Calculated properties

When the product complex of the gas-phase ligand exchange WF6 + GeH4 → WHF5 + GeH3F (singlet) is calculated with ωB97X-D3(BJ), the Ge–F separation for the bond created by the reaction is 1.82 angstrom and the Ge–F Mayer BO (bond made in the reaction) is 0.67.
We ran ωB97X-D3(BJ) on the gas-phase abstraction reaction of TaF5 with GeH3 to give TaF4 and GeH3F and found that its Ge-F distance (new bond, second product) is 1.75 angstrom, its MBO(Ge–F) for the new bond in the second product is 0.92 and its Hirshfeld partial charge q(Ge) in the second product is 0.41 e.